{"formula": "pristine (100) surface of TiN", "case": "reaction Mo(cht)(CO)3 → C10H7MoO3* + H* (by C-H scission, with the H going to the surface's N; Mo(cht)(CO)3 = tricarbonyl(cycloheptatriene)molybdenum), slab cell with a surface area of 1.16 nm²", "xc": "r2SCAN+rVV10", "remark": "this method missed its lab check on barriers", "apparent barrier (transition state vs. separated reactants) [eV]": -0.57}
{"formula": "slab of Si0.5Ge0.5(100)-(2×1) with one Cl at each end of every surface dimer", "case": "recoil ejection of Cl from the surface, kick 50° from the outward normal at a random open azimuth to the Cl atom, which has 1 Cl-Ge bond to the surface and is outermost, 1.22 nm² cell at 0 K", "xc": "r2SCAN molecular dynamics", "remark": "not checked against measurements; from the kinematics of one elastic head-on hit from behind, so not a sputtering threshold", "He ion energy at which the maximum energy transfer equals the threshold recoil energy [eV]": 13.9, "Ne ion energy at which the maximum energy transfer equals the threshold recoil energy [eV]": 5.50, "Ar ion energy at which the maximum energy transfer equals the threshold recoil energy [eV]": 5.10, "Kr ion energy at which the maximum energy transfer equals the threshold recoil energy [eV]": 6.08, "Xe ion energy at which the maximum energy transfer equals the threshold recoil energy [eV]": 7.59, "knock-on threshold (incident electron energy) [keV]": 76.4}
{"formula": "Rh(CH3NC(CH2)NCH3) adsorbed on Si-terminated MnP-type RhSi(011) (axes b < a < c)", "xc": "RPBE//rev-vdW-DF2", "remark": "the same calculation in rev-vdW-DF2 missed its lab check", "formation energy referenced to solid Rh and gas-phase CH4, NH3 and H2 [eV]": 5.50}
{"formula": "in-plane V_Se–V_Se complex in freestanding single-layer InSe", "xc": "r2SCAN+rVV10+SOC", "remark": "such values missed their lab check", "acceptor ionization energy (0/-) [eV]": 1.49, "trap depth Ec − Et (0/-) [eV]": 0.56, "CTL (0/-1) w.r.t. vacuum [eV]": -4.75, "trap level Et − Ev (-/2-) [eV]": 2.35, "trap depth Ec − Et (-/2-) [eV]": -0.30, "CTL (-1/-2) w.r.t. vacuum [eV]": -3.89}
{"formula": "Al(N(CH3)3) adsorbed on Rh(111) precovered with 11.9 AlF per nm²", "case": "1.01 nm² cell", "xc": "rev-vdW-DF2", "remark": "the layer rearranges into a higher form than its reference, and a lower one may exist; the search may have missed a lower arrangement of the layer", "q_Bader(ads) [e]": 1.16, "ΔΦ_ads [eV]": -0.52, "wavenumber of the stiffest harmonic adsorbate mode [cm^-1]": 3114}
{"formula": "SiO2 (amorphous, densified)", "case": "one H2 molecule, at one supercell's bottleneck, ringed by 8 Si and 8 O atoms and centred 1.92 Å from the nearest atom of the empty host, with a closest H–O contact of 2.18 Å", "xc": "transition-state theory on r2SCAN+rVV10", "remark": "not checked against measurements; the glass is a bond-switching model; uncertain by an order of magnitude or more; a real film may be far more permeable", "log_10 of the 25 °C dilute-gas permeability through that cell, expressed in mol s⁻¹ m⁻¹ Pa⁻¹": -25.7, "log_10 of the 200 °C dilute-gas permeability through that cell, expressed in mol s⁻¹ m⁻¹ Pa⁻¹": -21.0, "log_10 of the 400 °C dilute-gas permeability through that cell, expressed in mol s⁻¹ m⁻¹ Pa⁻¹": -18.7, "log_10 of the 900 °C dilute-gas permeability through that cell, expressed in mol s⁻¹ m⁻¹ Pa⁻¹": -16.2}
{"formula": "amorphous Si3N4 with 4.3 NH2 and 4.3 NH per nm²", "case": "reaction N-H* + MoCl5 → N-MoCl4* + HCl at a full inhibitor layer of benzoic acid (bound by PhCOOH + NH2* → C7H5O2* + NH3; 4.3 per nm²), 1.16 nm² cell, gas at 10 Pa", "xc": "transition-state theory on r2SCAN+rVV10", "remark": "not checked against measurements; a higher saddle may lie on the way; an unconfirmed saddle; its edge-sharing tetrahedra may be unusually reactive; one patch of a glass that a learned potential made; the slab has a lower form; with estimated vibrations", "Arrhenius activation energy referenced to the adsorbed state at 400 °C [eV]": 2.38, "log10 of the frequency factor for reaction of the adsorbed molecule in s⁻¹ at 400 °C": 10.7, "log10 k_fwd (k_fwd in s⁻¹, adsorbed reactant) at 400 °C": -7.1, "log10 of the fraction of impinging molecules that react at 400 °C": -19.8}
{"formula": "amorphous multicomponent oxide with In, Ga and Zn cations in a mole ratio of 2:1:2", "case": "O atom (bonded to 2 In and 1 Ga at 1.83 to 2.21 Å), defect-free quenched configuration #3", "xc": "r2SCAN", "remark": "such values missed their lab check; a learned potential made the glass", "nuclear quadrupole coupling constant C_Q of ¹⁷O [MHz]": 4.47, "EFG asymmetry parameter η": 0.81}
{"formula": "BN", "sg": "No. 216", "case": "Na interstitial defect, ground-state configuration along the migration path", "xc": "HSE06", "remark": "not checked against measurements", "ΔV_rel (q = +1, EF = EV) [Å³]": 13.0, "charge-state +1 relaxation volume, Fermi level pinned to the conduction band edge [Å³]": 13.5}
{"formula": "one W adatom on freestanding monolayer h-BN with a ring vacancy of six atoms whose 6 edge atoms each bear one H", "xc": "HSE06+rVV10 on r2SCAN+rVV10 geometries", "remark": "the same calculation in r2SCAN+rVV10 missed its lab check; a lower state that displaces an atom of the sheet isn't counted", "E_sheet + E_free atom − E_sheet+atom at the most stable site [eV]": 0.42, "energy of the most strongly bound site measured from the adatom state on the pristine sheet [eV]": -0.09}
{"formula": "amorphous In-Zn-O with In:Zn = 1:3", "case": "O atom (bonded to 4 Zn; 3.33 Å from the defect) at an O vacancy holding one H (charge -1; as H on metal; the missing O was bonded to 1 In and 3 Zn; nearest metals Zn at 1.5 Å, Zn at 1.7 Å, Zn at 1.8 Å, Zn at 2.6 Å and Zn at 2.9 Å)", "xc": "HSE06 on r2SCAN geometries", "remark": "such values missed their lab check; a learned potential made the glass; metals trap two of the electrons, and in HSE06 such forms are almost never as stable as charge +1", "nuclear quadrupole coupling constant C_Q of ¹⁷O [MHz]": -1.83}
{"formula": "rutile SnO2", "sg": "No. 136", "case": "Ga replacing Sn, lowest formation energy configuration for each q", "xc": "DD-r2SCAN", "remark": "not checked against measurements", "ΔV_rel (q = -1, EF = EV) [Å³]": -3.9, "charge-state -1 relaxation volume, Fermi level pinned to the conduction band edge [Å³]": -12.5, "linear strain dependence of the formation energy under in-plane biaxial tension on (001), defect charge -1, Fermi level pinned at the valence band edge [meV/%]": 39, "strain coefficient of the formation energy for uniaxial stress along [100], tension positive, charge state q = -1, EF = VBM [meV/%]": 8}
{"formula": "a 3-atom Rh cluster on Mo(110)", "case": "lowest form found, unreacted with the surface", "xc": "r2SCAN+rVV10", "remark": "this method missed its lab check", "energy gain per atom on clustering of isolated adatoms (positive if clustering is favourable) [eV]": 0.10, "energy cost of splitting off one atom as an isolated adatom [eV]": 0.23, "per-atom energy with the bulk metal as zero [eV]": -0.30, "per-atom atomisation energy of the adsorbed cluster into gas-phase atoms, leaving the clean slab [eV]": 6.09}
{"formula": "clean Si(001)-2×1", "case": "band of the symmetric Si-Cl stretch of Cl bonded to Si (mixed with the motion of the slab's own bonds; Si-Si stretch of Si bonded to three Cl and Si; one mode per cell) at the reacting site after the step SiHCl3(g) → SiCl3* + H* (at the two atoms of one dimer (bare Si and bare Si)), 2.4 nm² cell", "xc": "PBEsol", "remark": "the product may have lower forms", "mean length of the bonds involved in the stretch [Å]": 2.056}
{"formula": "clean Ru(0001) surface", "case": "reaction [C4H7O]* + Ru(PhEt)(Et-chd) → [C4H7O]Ru(PhEt)* + Et-chd (Ru(PhEt)(Et-chd) = (1-ethyl-1,4-cyclohexadiene)(ethylbenzene)ruthenium) at a full inhibitor layer of butanal (bound by butanal → C4H7O* + ½ H2; 3.8 per nm²), less one molecule per cell,, slab cell with a surface area of 1.57 nm²", "xc": "optB88-vdW//r2SCAN+rVV10", "remark": "not checked against measurements; a spectator ligand has slipped on or left its metal", "ΔEr for non-interacting reactants going to non-interacting products [eV]": -0.28}
{"formula": "hexagonal NbB2", "case": "geometry optimized at the r²SCAN level", "xc": "r2SCAN+SOC + Boltzmann transport with a constant mean free path", "remark": "the same calculation in r2SCAN missed its lab check", "apparent Hall density at T = 295 K based on the magnitude of the average RH [×10²² cm⁻³]": 5.12, "Hall mobility per nm of mean free path at 295 K [cm²/Vs]": 2.01}
{"formula": "amorphous InGaZnO4 with 7.7 oxygen atoms per nm² of its clean surface exchanged for chlorine at 2 Cl per O", "case": "removal of one surface atom as GaCl3(g), A = 1.16 nm² per surface cell", "xc": "rev-vdW-DF2//r2SCAN+rVV10", "remark": "not checked against measurements; a rebuilt layer, which a real surface needn't reach; an upper bound; one patch of a glass that a learned potential made", "minimum removal energy over the sites sampled, any ligands coming from the surface [eV]": 1.31}
{"formula": "wurtzite AlN", "sg": "P63mc", "case": "O on N's site, charge -1, O relaxed off the site", "xc": "r2SCAN + T-matrix", "remark": "not checked against measurements; the defect's scattering is probably a little low; a weak resonance can come from the cell's size", "resonant frequency of phonon–defect scattering [THz]": 2.6}
{"formula": "unimolecular decomposition of the free SiCl2(CO) cation to Cl + SiCl(CO)⁺", "xc": "ωB97M-V//ωB97X-D3(BJ)", "remark": "not checked against measurements", "dissociation energy at 0 K [eV]": 2.43}
{"formula": "amorphous multicomponent oxide with In, Ga and Zn cations in a mole ratio of 1:3:2", "case": "O atom (bonded to 1 In, 2 Ga and 1 Zn; 2.75 Å from the defect) at an O vacancy holding two H (charge +2; as one H on metal and a hydroxyl; the missing O was bonded to 1 In, 1 Ga and 2 Zn; nearest metals Ga at 1.7 Å, Zn at 2.1 Å, Zn at 2.3 Å, In at 2.8 Å and Ga at 3.5 Å)", "xc": "HSE06 on r2SCAN geometries", "remark": "such values missed their lab check; a learned potential made the glass", "nuclear quadrupole coupling constant C_Q of ¹⁷O [MHz]": 3.03}
{"formula": "amorphous In-Ga-O with In:Ga = 3:1", "case": "Ga atom (with a share of the trapped electrons; neighbours O at 1.88, 1.90 and 1.93 Å; nearest metal In at 2.69 Å; 1.7 Å from the defect) at an O vacancy holding one H (charge -1; as H on metal; the missing O was bonded to 1 In and 2 Ga; nearest metals Ga at 1.7 Å, Ga at 1.9 Å, In at 2.0 Å, In at 3.2 Å and Ga at 3.2 Å)", "xc": "r2SCAN ΔSCF", "remark": "not checked against measurements; a learned potential made the glass; it may ionize in a larger cell; metals trap two of the electrons, and in HSE06 such forms are almost never as stable as charge +1; without the cell's charged background, about 0.2 eV higher per unit of positive charge", "EB(Ga 2p) − ⟨EB(Ga 2p, defect-free film)⟩ [eV]": -0.73}
{"formula": "gas-phase reaction Al(C2H5)2F → AlH(C2H5)F + C2H4", "xc": "r2SCAN+rVV10//PBE0-D3(BJ)", "remark": "the same calculation in ωB97M-V missed its lab check", "reaction enthalpy at 298 K [kJ mol⁻¹]": 131.6}
{"formula": "B1 MgO", "case": "Cl replacing O, +1 charge state, 1 × 10²⁰ defects per cm³, at 300 K within the relaxation time approximation, excluding scattering by free carriers", "xc": "HSE06 (partly with r2SCAN force constants) + T-matrix and Boltzmann transport", "remark": "the same calculation in r2SCAN missed its lab check on dopants that give free carriers; the defect's scattering is probably a little low", "upper cutoff frequency for 50% of the cumulative phonon thermal conductivity [THz]": 5.5, "phonon MFP Λ at κ_cum/κL = 50% [nm]": 41}
{"formula": "gas-phase dissociative ionization e⁻ + SiEtCl3 → SiCl3⁺ + C2H5 + 2 e⁻", "xc": "B2GP-PLYP-D3(BJ)//ωB97X-D3(BJ)", "remark": "not checked against measurements", "0 K thermochemical threshold energy [eV]": 11.64}
{"formula": "reaction Ru(cymene)(chd)(g) → Ru(s) + 21/2 C(s) + 11/2 CH4(g)", "case": "chd: 1,3-cyclohexadiene, cymene: p-cymene", "xc": "optB88-vdW//rev-vdW-DF2", "remark": "this method missed its lab check, putting depositions too far uphill", "ΔE_rxn (electronic) [eV]": -5.72, "free energy of reaction, ΔGr, at 200 °C and a partial pressure of 1 bar for each gas [eV]": -8.81, "free energy of reaction, ΔGr, at 300 °C and a partial pressure of 1 bar for each gas [eV]": -9.38, "free energy of reaction, ΔGr, at 400 °C and a partial pressure of 1 bar for each gas [eV]": -9.93}
{"formula": "gas-phase dissociative electron attachment e⁻ + TiCl(OMe)2 → TiCl(OMe) + OCH3⁻", "xc": "r2SCAN-D4//ωB97X-D3(BJ)", "remark": "not checked against measurements", "0 K thermochemical threshold energy [eV]": 3.17}
{"formula": "aqueous conversion of [Pb(H2O)6]²⁺ (distorted pentagonal pyramidal, singlet) to [Pb(H2O)3]²⁺ (trigonal pyramidal, singlet)", "case": "mass-balanced with liquid-phase water", "xc": "ωB97M-V/SMD//B3LYP-D4 with no outer waters", "remark": "not checked against measurements", "standard Gibbs free energy change at 25 °C [kJ mol⁻¹]": -1.7}
{"formula": "removal of one neutral chlorine atom from gaseous SiH3Cl⁻ to leave SiH3⁻", "xc": "ωB97M-V//ωB97X-D3(BJ)", "remark": "not checked against measurements; the ion is at best metastable", "dissociation energy at 0 K [eV]": 2.91}
{"formula": "amorphous MoO3 with 4.1 OH per nm² (a model of molybdenum's native oxide)", "case": "reaction Ru(dmpd)2 → C14H21Ru* + H* (by C-H scission; Ru(dmpd)2 = bis(2,4-dimethylpentadienyl)ruthenium), 1.46 nm² cell", "xc": "rev-vdW-DF2//r2SCAN+rVV10", "remark": "r2SCAN+rVV10 missed its lab check on barriers; from a constrained structure, not a true saddle; its electronic state is in doubt; one patch of a glass that a learned potential made", "apparent barrier (transition state vs. separated reactants) [eV]": 0.29}
{"formula": "gaseous Ru(dmae)2", "case": "name: bis(2-dimethylaminoethoxo)ruthenium", "xc": "PBE0-D3(BJ)//ωB97X-D3(BJ)", "remark": "not checked against measurements", "vertical electron detachment energy of the anion [eV]": 0.20}
{"formula": "amorphous In-Ga-Zn oxide (In:Ga:Zn = 1:1:2)", "case": "O atom (bonded to 1 In, 1 Ga and 1 Zn; 3.82 Å from the defect) at interstitial H (charge +1; as a hydroxyl; nearest metals Zn at 2.3 Å, Zn at 2.6 Å, Zn at 2.6 Å, In at 2.7 Å and In at 2.8 Å)", "xc": "r2SCAN", "remark": "such values missed their lab check; a learned potential made the glass", "nuclear quadrupole coupling constant C_Q of ¹⁷O [MHz]": 5.77, "EFG asymmetry parameter η": 0.28}
{"formula": "amorphous multicomponent oxide with In, Ga and Zn cations in a mole ratio of 5:1:3", "case": "In atom (bonded to 5 O at 2.08 to 2.24 Å) (the lower in coupling of 2 such), defect-free quenched configuration #2", "xc": "HSE06 on r2SCAN geometries", "remark": "such values missed their lab check, which had only other elements; a learned potential made the glass; the sign means little, as η is near 1", "¹¹⁵In nuclear quadrupole coupling constant (C_Q) [MHz]": -289}